Calculations on an O atom (bonded to 2 In and 2 Ga at 1.87 to 2.23 Å) in In-Ga-O in the amorphous phase (In:Ga at. ratio 1:1) (undefected host, quenched structure no. 6) with r²SCAN with semicore states (remark: such values missed their lab check; a learned potential made the glass) yield a NQCC C_Q for ¹⁷O of 2.48 MHz.
Calculations on the reaction H* + H* → H2(g) (recombinative desorption) at two bonded surface atoms (Ga-H and N-H) on otherwise clean GaN(10-10), with one Si atom in the nearest like top site that isn't bonded to the site (1.32 nm² cell) with transition-state theory on r²SCAN+rVV10 (remark: this method missed its lab check on barriers) yield a log10 of the rate coefficient for crossing the barrier, in s⁻¹, at 700 °C of 1.2, a log10 of the rate coefficient for crossing the barrier, in s⁻¹, at 900 °C of 3.3 and a log10 of the rate coefficient for crossing the barrier, in s⁻¹, at 1100 °C of 4.8.